DFT results

Crystal	Symmetry	Case	Method	Remark	Result
wurtzite ZnO	P63mc	S on O's site next to a vacancy of O, charge +1, spin 1/2, about Cs symmetry, nucleus: O with 4 Zn at 1.94 to 1.99 Å, 4.73 Å from the atom with the most spin, mean of 2 alike	r2SCAN on HSE06 geometries	this charge is never the stable one; in a test radical the isotropic part was over 25% off the all-electron value	isotropic ¹⁷O hyperfine constant A$_{iso}$ -13.9 MHz; axial component of the ¹⁷O hyperfine tensor, (A∥ − A$_{iso}$)/2 -3.75 MHz
sphalerite zinc selenide	-	Ir incorporated on the Zn sublattice, with the pure elements as reservoirs	HSE06	a hybrid suits this metal reservoir poorly; not checked against measurements	formation energy with the Fermi level at midgap 3.33 eV; favoured charge state with the Fermi energy at the middle of the band gap 0.00 e; formation energy (charge +2, Fermi level at VBM) 2.48 eV; formation energy (charge +1, Fermi level at VBM) 2.67 eV; formation energy (charge 0, Fermi level at VBM) 3.33 eV; formation energy (charge -1, Fermi level at VBM) 5.44 eV
ZrO$_2$:(Y,V) in the polar Pca2₁ phase, on 9.38% and 9.38% of cation sites respectively	-	stress-free, one quasi-random Zr26Y3V3O64 cell, uniform polarization reversal with the polar and spacer layers swapping roles	LDA	not checked against measurements; the polar phase is strongly distorted	ΔE(reversed − initial), same dopant site occupancy 13.1 meV per formula unit; ½ΔP on switching, c-axis component 46.0 μC/cm²
loss of one F atom from adsorbed AlHF$_2$ to the Pt(111) surface, leaving AlHF* and F*	-	-	optB88-vdW//rev-vdW-DF2	this method puts whole depositions too far uphill	reaction energy at infinite separation of the adsorbed species 1.26 eV
Rh(hfac)(CO)$_2$ adsorbed on Rh(100)	-	hfac: hexafluoroacetylacetonate	rev-vdW-DF2	-	adsorption zero-point energy difference, adsorbed minus free state -0.1 eV; q$_{ads}$ (Bader) -1.11 e; ΔΦ upon adsorption (1 adsorbate per 1.82 nm²) 0.35 eV; maximum harmonic vibrational wavenumber of the adsorbate 3085 cm⁻¹
β-gallium oxide	-	Hf incorporated on the Ga sublattice adjacent to In incorporated on the Ga sublattice, charge +1, on the Ga site with 6 O at 1.94 to 2.07 Å, atom: O with 2 Ga at 1.88 to 2.12 Å, 1 Hf at 2.15 Å and 1 In at 2.19 Å, 2.1 Å from the defect	r2SCAN ΔSCF	such values missed their lab check	O 1s binding energy shift with respect to the corresponding site in the pristine bulk 0.42 eV; O 1s XPS chemical shift vs. the mean of all oxygen sites in the defect-free crystal 0.52 eV; O 1s initial-state CLS vs. the equivalent site in defect-free bulk 0.40 eV; final-state contribution to the O 1s core-level shift relative to the same site in the perfect crystal 0.02 eV
the gas-phase ligand exchange Ru(acac)2(CO)2 + BH3 → RuH(acac)(CO)2 + BH2OC(CH3)(CHC(CH3)(O))	-	acac: acetylacetonate	r2SCAN-D4//ωB97X-D3(BJ)	not checked against measurements	298 K enthalpy of the transition structure for elementary step 2 of 2 on the singlet PES relative to infinitely separated reactants -55.2 kJ mol⁻¹
HfZrO$_4$ (HZO)	Pc, No. 7	Sb incorporated on the Hf sublattice, net spin 0 μB at charge +1 and 1 μB at charge 0	HISS	one charge is never the lowest (negative U)	ΔQ (+1/0) 3.10 amu^½ Å; maximum atomic displacement between charge states +1 and 0 0.38 angstrom
reaction Ru(CH2CHCHCH2)(PhEt)* → Ru(CH2CHCHCH2)* + PhEt* on Ru(0001) precovered with 3.8 NH per nm²	-	1.59 nm² cell, PhEt: ethylbenzene	harmonic transition-state theory on rev-vdW-DF2	this method missed its lab check on clean surfaces' barriers; a bond is so stretched that an adsorbate may be little more than its pieces; may be too fast, as any rise to the separated fragments isn't counted	200 °C forward rate constant, log10(k/s⁻¹) 9.6; 300 °C forward rate constant, log10(k/s⁻¹) 10.1; 400 °C forward rate constant, log10(k/s⁻¹) 10.5
germanium (100) surface in the 2×1 reconstruction with one hydrogen atom bonded to each dimer atom	-	Cl atom (in Cl2MoO2; bonded to Mo; one of 2 alike) of reacted MoO2Cl2 (inserted into a surface Ge-Ge bond), coverage 0.78 per nm²	PBEsol ΔSCF on r2SCAN+rVV10 geometries	its lab check passed, but had no case like this; other products may be lower; less sure, as electrons probably drifted into a level that the hole pulls down	Cl 2p3/2 binding energy (referenced to the vacuum level of the adsorbate-free surface, calibrated to one measured line) 202.89 eV
Al$_2$O$_3$(0001) (α phase, clean surface)	-	Si atom (bonded to 2 H, and to O and Al of the surface) of intact adsorbed SiH2, coverage 0.73 per nm²	r2SCAN ΔSCF on r2SCAN+rVV10 geometries	not checked against measurements; at best metastable, as a reacted form is lower	shift in Si 2p3/2 core ionisation energy relative to silicon attached to 2 H in SiH$_2$ gas -2.93 eV; initial-state component of the Si 2p3/2 binding energy shift with respect to Si coordinated by 2 H atoms in gaseous SiH$_2$ -0.84 eV; final-state contribution to the Si 2p3/2 core-level shift relative to Si bonded to 2 H in gas-phase SiH$_2$ -2.09 eV
zincblende silicon carbide	-	Cr incorporated on the Si sublattice, charge +1, 1 unpaired electron, no free-carrier scattering, 1e20 defects/cm³	r2SCAN + T-matrix and Boltzmann transport	this method missed its lab check on dopants that give free carriers; the defect's scattering is probably a little low; leaves out scattering by the defect's spin or reorientation; may not be converged in the phonon mesh	lattice thermal conductivity κ$_L$ at room temperature including only the force-constant perturbation of the defect 360 W/mK
amorphous indium gallium zinc oxide with an atomic ratio of In:Ga:Zn = 2:3:1	-	O atom (bonded to 1 In and 2 Ga at 1.85 to 2.22 Å), defect-free, quenched sample 6	LAK on r2SCAN geometries	such values missed their lab check; a learned potential made the glass	¹⁷O quadrupolar coupling constant C_Q -4.63 MHz
α-cristobalite SiO2(101) with 4.9 single silanols per nm²	-	reaction O-H* + SnMe(NMe2)3 → O-SnMe(NMe2)2* + HNMe2 (first ligand exchange), 1.63 nm² cell	r2SCAN+rVV10	-	top of the slab's occupied states referenced to vacuum after the step once any gaseous product has left -5.22 eV; slab LUMO energy relative to vacuum after the reaction step (any gaseous product removed) -1.13 eV; Δμ$_⊥$ per cell after the step vs. the surface before it (positive outward, any gas product removed) 0.76 e Å
the reaction Ir(CH2CHCH2)* + H* → Ir* + CH3CHCH2* on Ir(100)	-	-	optB88-vdW//rev-vdW-DF2	the same calculation in rev-vdW-DF2 missed its lab check; the saddle is only one stage's, and another may be higher; DFT didn't follow the whole path; an earlier saddle may be higher	activation energy relative to the separately adsorbed reactants 1.16 eV
amorphous In-Zn oxide (In:Zn = 5:1)	-	Zn atom (neighbours O at 1.91, 1.93, 1.96 and 2.15 Å; nearest metal Zn at 3.05 Å), defect-free, quenched sample 6	r2SCAN	not checked against measurements; a learned potential made the glass	Zn 1s XPS binding energy shift (initial-state approximation) referenced to the mean of all Zn sites in the defect-free film -0.20 eV